Calculated properties

According to HSE, a complex of Si on the N site and a missing N atom in beta-silicon nitride (first N site 3-coordinate by Si, mean 1.73 Å, second N site 3-coordinate by Si, mean 1.74 Å, spin-only moments 1 μB (charge +3) and 0 μB (charge +2)) (remark: the pair isn't bound at some charges; such barriers missed their lab check, and real ones can be far lower) has a classical barrier for hole capture at charge state +2 (configuration-coordinate diagram) of 0.12 eV and a Marcus barrier height for hole trapping at the defect with charge +2 of 0.12 eV.

At the transition-state theory on ωB97M-V//r2SCAN+rVV10 level, Mo(CO)6 adsorbed on a full inhibitor layer of iodoethane (bound by EtI + H* → C2H5* + HI; 4.5 per nm²), less one molecule per cell, on amorphous Al2O3 surface with an OH density of 7.2 nm⁻² (1.11 nm² periodic slab model) (remark: not checked against measurements; one patch of a glass that a learned potential made; the slab has a lower form; with estimated vibrations) shows an activation energy of non-dissociative desorption at 250 °C (Arrhenius) of 0.54 eV, a decadic logarithm of the molecular desorption rate constant in s⁻¹ at 150 °C of 10.0, a decadic logarithm of the molecular desorption rate constant in s⁻¹ at 250 °C of 11.2 and a decadic logarithm of the molecular desorption rate constant in s⁻¹ at 350 °C of 12.0.

According to r²SCAN, a Zn atom (bonded to 4 O; 3.06 Å from the defect) at interstitial H (charge -1; as H on metal; nearest metals In at 1.8 Å, In at 2.1 Å, In at 2.7 Å, Zn at 3.1 Å and Zn at 3.4 Å) in amorphous In-Zn oxide (In:Zn = 2:1) (remark: not checked against measurements; a learned potential made the glass; usually not the lowest form at this charge; without the cell's charged background, about 0.2 eV higher per unit of positive charge; with the core hole its sign may differ) has an initial-state Zn 1s core-level binding energy shift relative to the Zn average in the defect-free film of 0.34 eV and a ΔE_B(Zn 1s, initial state) with respect to the same site in the defect-free cell of 0.22 eV.

According to r²SCAN, an O atom (neighbours In at 2.05 Å (which has 4 O), In at 2.21 Å (5 O), In at 2.22 Å (5 O); 3.24 Å from the defect) at an O vacancy (charge +1; the missing O was bonded to 1 In, 1 Ga and 1 Zn; nearest metals Ga at 1.9 Å, In at 2.1 Å, Zn at 2.7 Å, Zn at 2.8 Å and Zn at 3.4 Å) in a-InGaZnO4 at a low density of 5.53 g/cm³ (remark: not checked against measurements; a learned potential made the glass; it may ionize in a larger cell; this form is never the stable one in HSE06) has a Fermi contact coupling A_iso of ¹⁷O of -37.4 MHz, a smallest-magnitude principal value of the ¹⁷O hyperfine tensor of -26.8 MHz, a ¹⁷O HFC tensor principal value of intermediate magnitude of -27.2 MHz and a largest-magnitude principal component of the oxygen-17 hyperfine interaction of -58.1 MHz.

According to B2GP-PLYP-D3(BJ)//ωB97X-D3(BJ), gaseous ZrCl(OMe) (name: chloro(methoxo)zirconium) (remark: not checked against measurements; a ground state's spin is unsure) has an adiabatic IP of 6.41 eV, a vertical first electron affinity of 0.86 eV and an adiabatic electron affinity (AEA) of 1.05 eV.

At the ωB97X-D3(BJ) level, gaseous Cr(PF3)2 (name: bis(trifluorophosphine)chromium) shows a Cr Hirshfeld charge of 0.25 e, a Hirshfeld charge on each trifluorophosphine ligand of -0.13 e, a Cr Hirshfeld spin population of 3.97 and a Hirshfeld spin population on each trifluorophosphine ligand of 0.01.

At the HSE level, O on Ge's site in diamond-cubic Ge (Fd-3m) (at the measured lattice, charge -2, Cs symmetry) shows a mean O–Ge distance over 2 neighbors of the defect O atom in a 64-site cell with one k-point of 1.813 angstrom.

According to transition-state theory on ωB97M-V//r2SCAN+rVV10, the reaction O-SiPh(OMe)2* + H2O → O-SiPh(OH)(OMe)* + MeOH (co-reactant's ligand exchange; following O-H* + SiPh(OMe)3 → O-SiPh(OMe)2* + MeOH; the grafted Si is bonded to one O of the surface) on amorphous SiO2 with 4.1 OH per nm² (1.45 nm² cell) (remark: r2SCAN+rVV10 missed its lab check on barriers; a higher saddle may lie on the way; one patch of a glass that a learned potential made) has a log k (base 10, s⁻¹) referenced to the adsorbed state, T = 300 °C of 1.6 and a log k (base 10, s⁻¹) referenced to the adsorbed state, T = 400 °C of 3.1.

According to HSE06 (partly with r2SCAN force constants) + T-matrix, Rh on Si's site in diamond cubic Si (Fd-3m) (charge +1) (remark: not checked against measurements; from a small supercell, whose images affect the defect strongly) has a resonant frequency of phonon–defect scattering of 2.5 THz.

At the r2SCAN + SOC + Boltzmann transport level, D022 HfGa3 (I4/mmm) (remark: the same calculation in r2SCAN missed its lab check) shows a phonon-limited electron mean free path at 295 K along the a axis, calculated as ρλ divided by the phonon-limited resistivity of 13.0 nm, a λ_c at 295 K, electron mean free path from (ρλ)_c/ρ_ph,c of 13.0 nm, a current-weighted electron mean free path along the a axis at 295 K of 13.7 nm and an electron mean free path along [001], weighted by contribution to the current, at 295 K of 13.6 nm.

At the LAK ΔSCF on r2SCAN geometries level, an In atom (neighbours O at 2.00, 2.06, 2.14, 2.16 and 2.40 Å; nearest metal In at 3.04 Å; 2.34 Å from the defect) at an O vacancy (charge +2; the missing O was bonded to 1 In, 1 Ga and 2 Zn; nearest metals In at 2.3 Å, Zn at 2.4 Å, Zn at 2.5 Å, Ga at 3.1 Å and Zn at 3.2 Å) in amorphous InGaZnO_x (In/Ga/Zn molar ratio 4/1/1) (remark: not checked against measurements; a learned potential made the glass; includes a lasting rearrangement of the glass; without the cell's charged background, about 0.2 eV higher per unit of positive charge) shows a XPS chemical shift ΔE_b of the In 3d level relative to its mean in the defect-free film of 0.18 eV.

According to HSE06 on r2SCAN geometries, an O atom (bonded to 4 In; 3.02 Å from the defect) at interstitial H (charge +1; as a hydroxyl; nearest metals Zn at 2.5 Å, In at 2.6 Å, In at 2.7 Å, In at 2.9 Å and In at 3.2 Å) in amorphous In-Ga-Zn oxide (In:Ga:Zn = 2:1:1) (remark: such values missed their lab check; a learned potential made the glass) has a ¹⁷O quadrupolar coupling constant C_Q of 3.04 MHz.

At the optB88-vdW//rev-vdW-DF2 level, an adlayer of CN on Cu(111) (0.9 nm² cell) (remark: the surface itself rearranges) shows a coverage-dependent average formation energy per adsorbate, θ = 7.8 nm⁻², relative to CH4, NH3 and H2 in the gas phase of 2.82 eV.

At the r²SCAN level, an O atom (bonded to 2 In and 2 Zn; 3.21 Å from the defect) at interstitial H (charge +1; as a hydroxyl; nearest metals Zn at 2.3 Å, Zn at 2.4 Å, Ga at 2.5 Å, In at 2.9 Å and In at 2.9 Å) in amorphous In-Ga-Zn oxide (In:Ga:Zn = 2:1:3) (remark: such values missed their lab check; a learned potential made the glass) shows a ¹⁷O quadrupolar coupling constant C_Q of -1.36 MHz and an EFG asymmetry parameter η of 0.52.

At the r2SCAN+rVV10 level, the reaction O-H* + Ru(EtCp)2 → O-Ru(EtCp)* + EtCpH (Ru(EtCp)2 = bis(ethylcyclopentadienyl)ruthenium) at a full inhibitor layer of acetylacetone (enol) (bound by Hacac + OH* → C5H7O2* + H2O; 3.1 per nm²), less one molecule per cell, on amorphous Ta2O5 surface with an OH density of 4.7 nm⁻² (1.27 nm² periodic slab model) (remark: not checked against measurements; one patch of a glass that a learned potential made; the slab has a lower form) shows a reaction energy from the separated reactants to the adsorbed products of 0.07 eV and an overall reaction energy, separated reactants to separated products of 1.58 eV.

At the r²SCAN level, F on O's site next to interstitial H in wurtzite BeO (P63mc) (in its lowest form at each charge) (remark: the pair may not be bound; not checked against measurements) shows a lowest principal value of the defect elastic dipole, q = +2, Fermi energy at the valence-band maximum (expansion positive) of 4.5 eV, a median eigenvalue of P_ij for q = +2 and E_F = E_v (positive = lattice expansion) of 6.6 eV and a P_1 in the +2 charge state for E_F = E_v (elastic dipole principal values ordered P_1 ≥ P_2 ≥ P_3, positive for dilatation of the crystal) of 20.9 eV.

According to DD-PBE0, vacant O site in amorphous In–Zn oxide (In:Zn = 1:2) (156-atom cell, configuration 3, Fermi energy at the conduction band edge, ½O2 reference) (remark: a learned potential made the glass; not checked against measurements) has a minimum formation energy among the sites for charge +2 of 1.96 eV and a minimum formation energy among the sites for charge 0 of 1.97 eV.

At the ωB97M-V//ωB97X-D3(BJ) level, gaseous RuH2Cl⁺ (quintet, rearranged, cation of: chlorodihydridoruthenium) (remark: the singlet is spin-contaminated, so the true gap may differ much; a ground state's spin is unsure) shows a spin-splitting energy E_singlet − E_quintet (no ZPE) of 0.47 eV.

According to B2GP-PLYP-D3(BJ)//ωB97X-D3(BJ), the gas-phase dissociative ionization e⁻ + InMe(SiH3) → InMe⁺ + SiH3 + 2 e⁻ (remark: not checked against measurements) has a thermochemical reaction threshold ΔE(0 K) of 8.38 eV.

At the DD-r2SCAN + one-dimensional multiphonon theory with HSE06 coupling level, Ta at an interstitial site in 4H-silicon carbide (μ_tot(q = 0) = 1 μB, μ_tot(q = -1) = 0 μB) (remark: such values missed their lab check badly, and real capture can be far faster) shows a direct MPE electron capture cross section at 300 K (initial charge 0) of 1.3e-15 cm².

At the r2SCAN+rVV10 level, tetragonal P42/nmc Hf0.5Zr0.5O2 with Y substituting 6.25% of the cation sites and charge-compensating vacancies on 1.56% of the O sites (epitaxially strained to the (001) plane of the polar phase at -1% biaxial strain, in its own lowest-energy orientation, single Hf15Zr15Y2O63 SQS) (remark: not checked against measurements) shows a mean optical dielectric constant of 4.87.

According to PBE0-D3(BJ)//ωB97X-D3(BJ), the product complex of the gas-phase ligand exchange MoOCl4 + AlI3 → MoOCl3I + AlClI2 (singlet) (remark: not checked against measurements) has a H − H(separated reactants) at 298 K of -99.6 kJ/mol.

At the ωB97M-V//PBE0-D3(BJ) level, the gas-phase reaction GaCl3(PH3) → GaCl3 + PH3 (remark: this method missed its lab check) shows a bond-breaking enthalpy at 298 K of 62.4 kJ/mol, a ΔG_r at 298 K and 1 bar of 22 kJ/mol, a ΔG_r at 500 K and 1 bar of -7 kJ/mol and a ΔG_r at 700 K and 1 bar of -35 kJ/mol.

At the LAK on r2SCAN geometries level, a Ga atom (neighbours O at 1.81, 1.83, 1.85 and 1.86 Å; nearest metal Ga at 3.02 Å; 4.39 Å from the defect) at an O vacancy (charge +1; the missing O was bonded to 3 Ga; nearest metals Ga at 1.7 Å, Ga at 2.0 Å, Ga at 2.3 Å, Ga at 3.1 Å and Ga at 3.6 Å) in a-Ga2O3 (remark: not checked against measurements; a learned potential made the glass; the isotropic part lacks core polarization; this form is never the stable one in HSE06) shows a ⁶⁹Ga isotropic hyperfine coupling constant of 56.8 MHz, a ⁶⁹Ga principal HFCC (smallest in magnitude) of 53.5 MHz, a ⁶⁹Ga HFC tensor principal value of intermediate magnitude of 54.3 MHz and a principal ⁶⁹Ga hyperfine coupling constant of largest magnitude of 62.7 MHz.